Calculations on the Si_Rh substitutional defect in the outermost plane of the stepped Rh(211) facet with rev-vdW-DF2 (remark: this method missed its lab check on pure metals) yield a Si_Rh defect formation energy with chemical potentials from solid Si and solid Rh of -2.26 eV and a ΔE_seg (this site minus the equivalent site at 4.5 Å depth) of -1.16 eV.
Calculations on Ag in place of one Ta atom 4.0 Å below the Al-terminated Al3Ta(110) surface with RPBE on rescaled rev-vdW-DF2 geometries (remark: the same calculation in rev-vdW-DF2 missed its lab check on pure metals) yield an Ag_Ta defect formation energy with chemical potentials from solid Ag and solid Ta of 1.60 eV.
Calculations on the IrAl(110) slab with one Ti atom substituted at the Al site 4.4 Å below its Al/Ir-terminated surface with BEEF-vdW on rescaled rev-vdW-DF2 geometries (remark: the same calculation in rev-vdW-DF2 missed its lab check on pure metals) yield a Ti_Al defect formation energy with chemical potentials from solid Ti and solid Al of 0.05 eV.
With BEEF-vdW on rescaled rev-vdW-DF2 geometries, we obtain for a single palladium solute atom on a substitutional site 4.4 Å below the (111) surface of iridium (remark: the same calculation in rev-vdW-DF2 missed its lab check on pure metals) a Pd_Ir defect formation energy with chemical potentials from solid Pd and solid Ir of 0.48 eV.
With RPBE on rescaled rev-vdW-DF2 geometries, we obtain for Ti substituting for one Si atom at a depth of 2.3 Å in Mo/Si-terminated tetragonal MoSi2(110) (remark: the same calculation in rev-vdW-DF2 missed its lab check on pure metals) a Ti_Si defect formation energy with chemical potentials from solid Ti and solid Si of 0.64 eV and a ΔE_seg (this site minus the equivalent site at 4.5 Å depth) of -0.24 eV.
Calculations on substitutional silver on an tantalum site in a-TaC (sample mean, one value per site) with RPBE on r²SCAN geometries (remark: not checked against measurements; a learned potential made the glass) yield an E_sub with μ_Ag and μ_Ta set to the bulk elements of 3.23 eV.
With BEEF-vdW on rescaled rev-vdW-DF2 geometries, we obtain for the Ge_Ti defect 4.0 Å beneath the Al-terminated (110) surface of Al3Ti (relaxed Ge position: off-site) (remark: the same calculation in rev-vdW-DF2 missed its lab check on pure metals) a Ge_Ti defect formation energy with chemical potentials from solid Ge and solid Ti of 2.14 eV.
With RPBE on rescaled rev-vdW-DF2 geometries, we obtain for Ag in place of one Si atom 3.1 Å below the Si-terminated PtSi(011) surface (axes b < a < c) (remark: the same calculation in rev-vdW-DF2 missed its lab check on pure metals) an Ag_Si defect formation energy with chemical potentials from solid Ag and solid Si of 1.31 eV and a ΔE_seg (this site minus the equivalent site at 5.1 Å depth) of 0.11 eV.
With rev-vdW-DF2, we obtain for phosphorus incorporated at one lattice site of the aluminum plane that terminates the (001) surface of theta-phase CuAl2 (remark: this method missed its lab check on pure metals) a substitution energy E_sub with PH3 gas minus 3/2 H2 as the P reservoir and solid Al as the Al reservoir of -0.33 eV and a ΔE_seg (this site minus the equivalent site at 4.7 Å depth) of -0.61 eV.
Calculations on Br in place of one Al atom 5.5 Å below the Al-terminated γ-TiAl(110) surface (indices of the four-atom cell) with RPBE on rescaled rev-vdW-DF2 geometries (remark: the same calculation in rev-vdW-DF2 missed its lab check on pure metals) yield a ΔE for host + HBr(g) → host with Br replacing one Al + ½ H2(g) + Al(s) of 3.11 eV.
With r²SCAN+rVV10 on rescaled rev-vdW-DF2 geometries, we obtain for a single Ga-for-Al substitution in the surface plane of CoAl(110) with mixed Al/Co termination (remark: the same calculation in rev-vdW-DF2 missed its lab check on pure metals; the slab may have a lower magnetic state) a substitution energy E_sub with GaH3 gas minus 3/2 H2 as the Ga reservoir and solid Al as the Al reservoir of -1.37 eV and a ΔE_seg (this site minus the equivalent site at 4.1 Å depth) of -0.49 eV.
With rev-vdW-DF2, we obtain for one Br-for-Sc substitution 4.8 Å deep in ScSi(010) with Sc termination (axes c < a < b, Br relaxes off the site) (remark: this method missed its lab check on pure metals; run without spin, though it may be magnetic; metastable, as a structure with a displaced host atom lies lower) a ΔE for host + HBr(g) → host with Br replacing one Sc + ½ H2(g) + Sc(s) of 3.53 eV.
Calculations on the CoSi(100) slab with one F atom substituted at the Co site 3.0 Å below its Co/Si-terminated surface (relaxed F position: off-site) with BEEF-vdW on rescaled rev-vdW-DF2 geometries (remark: the same calculation in rev-vdW-DF2 missed its lab check on pure metals; the clean slab may be magnetic) yield a substitution energy with F referenced to HF(g) − ½ H2(g) and Co to ferromagnetic bulk Co of 3.45 eV.
With rev-vdW-DF2, we obtain for stepped Mo(321) with one Mo atom at a depth of 4.0 Å replaced by Hf (remark: this method missed its lab check on pure metals) a Hf_Mo defect formation energy with chemical potentials from solid Hf and solid Mo of -0.45 eV.
Calculations on a single platinum solute atom on a substitutional site 3.7 Å below the (110) surface of copper with BEEF-vdW on rescaled rev-vdW-DF2 geometries (remark: the same calculation in rev-vdW-DF2 missed its lab check on pure metals) yield a Pt_Cu defect formation energy with chemical potentials from solid Pt and solid Cu of -0.60 eV.
Calculations on the Zn_Nb defect 0.7 Å beneath the Si-terminated (10-12) surface of NbSi2 with RPBE on rescaled rev-vdW-DF2 geometries (remark: the same calculation in rev-vdW-DF2 missed its lab check on pure metals) yield a Zn_Nb defect formation energy with chemical potentials from solid Zn and solid Nb of 1.65 eV and a ΔE_seg (this site minus the equivalent site at 4.1 Å depth) of -1.92 eV.
With PBEsol on r²SCAN geometries, we obtain for substitutional titanium on an tungsten site in a-WN (sample mean, one value per site) (remark: not checked against measurements; a learned potential made the glass) an E_sub with μ_Ti and μ_W set to the bulk elements of -2.35 eV.
Calculations on Ru-doped Pt(111) (one substitutional Ru in the topmost layer) with rev-vdW-DF2 (remark: this method missed its lab check on pure metals) yield a Ru_Pt defect formation energy with chemical potentials from solid Ru and solid Pt of 0.68 eV and a ΔE_seg (this site minus the equivalent site at 4.6 Å depth) of 0.67 eV.
With r²SCAN+rVV10 on rescaled rev-vdW-DF2 geometries, we obtain for a single titanium solute atom on a substitutional site 4.6 Å below the (10-10) surface of ruthenium (remark: the same calculation in rev-vdW-DF2 missed its lab check on pure metals) a Ti_Ru defect formation energy with chemical potentials from solid Ti and solid Ru of -1.16 eV.
With RPBE on rescaled rev-vdW-DF2 geometries, we obtain for Sn in place of one Ta atom 4.2 Å below the Si-terminated TaSi2(10-12) surface (remark: the same calculation in rev-vdW-DF2 missed its lab check on pure metals; metastable, as a structure with a displaced host atom lies lower) a substitution energy E_sub (Sn from solid α-Sn, Ta to solid Ta) of 4.85 eV.
Calculations on Zn occupying a single Si vacancy 1.4 Å below the MnP-type RhSi(011) surface with Si termination (lattice constants ordered b < a < c) with r²SCAN+rVV10 on rescaled rev-vdW-DF2 geometries (remark: the same calculation in rev-vdW-DF2 missed its lab check on pure metals) yield a Zn_Si defect formation energy with chemical potentials from solid Zn and solid Si of 1.64 eV and a ΔE_seg (this site minus the equivalent site at 4.2 Å depth) of 0.08 eV.
With RPBE on rescaled rev-vdW-DF2 geometries, we obtain for Br-doped Ta(110) (one substitutional Br in the topmost layer) (relaxed Br position: off-site) (remark: the same calculation in rev-vdW-DF2 missed its lab check on pure metals) a ΔE for host + HBr(g) → host with Br replacing one Ta + ½ H2(g) + Ta(s) of -1.04 eV and a ΔE_seg (this site minus the equivalent site at 4.6 Å depth) of -3.91 eV.
Calculations on the S_Ir defect 3.5 Å beneath the Si-terminated (011) surface of IrSi (lattice constants ordered b < a < c) with BEEF-vdW on rescaled rev-vdW-DF2 geometries (remark: the same calculation in rev-vdW-DF2 missed its lab check on pure metals; a whole plane shifted sideways, so it may depend on the slab's size) yield a formation energy of substitutional S on the Ir site relative to H2S(g) − H2(g) and Ir(s) of 2.27 eV.
With r²SCAN+rVV10 on rescaled rev-vdW-DF2 geometries, we obtain for one chlorine atom replacing a host atom 5.2 Å beneath the (100) face of ferromagnetic nickel (remark: the same calculation in rev-vdW-DF2 missed its lab check on pure metals) a substitution energy with Cl referenced to HCl(g) − ½ H2(g) and Ni to ferromagnetic bulk Ni of 3.22 eV.
Calculations on I in place of one Si atom 0.6 Å below the Ni-terminated δ-Ni2Si(100) surface (axes b < a < c, I relaxes off the site) with RPBE on rescaled rev-vdW-DF2 geometries (remark: the same calculation in rev-vdW-DF2 missed its lab check on pure metals; the clean slab may be magnetic) yield a ΔE for host + HI(g) → host with I replacing one Si + ½ H2(g) + Si(s) of 0.20 eV.
Calculations on N in place of one Si atom in the top plane of the Si/Ti-terminated C54-TiSi2(131) surface (N relaxes to an off-site position, axes chosen so that a < b < c) with BEEF-vdW on rescaled rev-vdW-DF2 geometries (remark: the same calculation in rev-vdW-DF2 missed its lab check on pure metals; metastable, as a structure with a displaced host atom lies lower) yield a substitution energy E_sub with NH3 gas minus 3/2 H2 as the N reservoir and solid Si as the Si reservoir of 0.77 eV and a ΔE_seg (this site minus the equivalent site at 4.6 Å depth) of -2.05 eV.
Calculations on a single nitrogen solute atom on a substitutional site 4.7 Å below the (111) surface of aluminum (relaxed N position: off-site) with r²SCAN+rVV10 on rescaled rev-vdW-DF2 geometries (remark: the same calculation in rev-vdW-DF2 missed its lab check on pure metals) yield a substitution energy E_sub with NH3 gas minus 3/2 H2 as the N reservoir and solid Al as the Al reservoir of 1.15 eV.
Calculations on substitutional copper on an palladium site in a-Pd80Si20 (sample mean, one value per site) with r2SCAN (remark: not checked against measurements; a learned potential made the glass) yield an E_sub with μ_Cu and μ_Pd set to the bulk elements of 0.37 eV.
With r²SCAN+rVV10 on rescaled rev-vdW-DF2 geometries, we obtain for Cl in place of one N atom 0.8 Å below the N-terminated ε-TaN(10-11) surface (Cl relaxes off the site) (remark: the same calculation in rev-vdW-DF2 missed its lab check on pure metals; metastable, as the impurity lies lower away from the site) a substitution energy (Cl taken from gaseous HCl minus ½ H2, N returned to gaseous NH3 minus 3/2 H2) of -0.14 eV and a ΔE_seg (this site minus the equivalent site at 4.8 Å depth) of -6.02 eV.
With BEEF-vdW on rescaled rev-vdW-DF2 geometries, we obtain for the NiAl(110) slab with one F atom substituted at the Al site 4.2 Å below its Al/Ni-terminated surface (relaxed F position: off-site) (remark: the same calculation in rev-vdW-DF2 missed its lab check on pure metals) a ΔE for host + HF(g) → host with F replacing one Al + ½ H2(g) + Al(s) of 3.50 eV.
Calculations on Ir on Ta's site in amorphous Ta50Si20N30 (mean over sites) with r2SCAN (remark: not checked against measurements; a learned potential made the glass) yield an E_sub with μ_Ir and μ_Ta set to the bulk elements of 1.03 eV.
With BEEF-vdW on rescaled rev-vdW-DF2 geometries, we obtain for Zn-doped Pd(111) (one substitutional Zn in the topmost layer) (remark: the same calculation in rev-vdW-DF2 missed its lab check on pure metals) a Zn_Pd defect formation energy with chemical potentials from solid Zn and solid Pd of -1.50 eV and a ΔE_seg (this site minus the equivalent site at 4.5 Å depth) of -0.01 eV.